Calculated properties

## vanadium- and nitrogen-doped TiO₂ anatase (1 V in place of titanium and 1 N in place of oxygen in 16 formula units), lowest arrangement found, stress-free, space group Pm
r2SCAN+rVV10 results
remark: not checked against measurements
effective coordination number of V: 4.5
largest displacement of V from its ideal site: 0.26 Å
largest displacement of O from its ideal site: 0.07 Å
largest displacement of N from its ideal site: 0.14 Å